Simulation summary

When Ti3Rh5 [P21/m] is calculated with r2SCAN, the current spin polarisation (positive for majority spin) is 0.0 %, the smallest principal value of the plasma frequency tensor is 2.09 eV, the plasma frequency maximized over polarization directions is 2.72 eV, the resistivity–mean free path product is 23.1 10⁻¹⁶ Ω m², the minimum ρλ over the transport axes is 19.0 10⁻¹⁶ Ω m² and the product of bulk resistivity and mean free path along the least favourable axis is 31.5 10⁻¹⁶ Ω m².
When TcAlSi [C2/m] is calculated with r2SCAN+rVV10, the magnetization M is 0.0 μ_B/atom.
We ran r2SCAN on TaSeS [P21/m] and found that its magnetization M is 0.0 μ_B/atom.
When Th3O5Br2 [C2/m] is calculated with r2SCAN, the formation energy per atom is -3.4 eV/atom.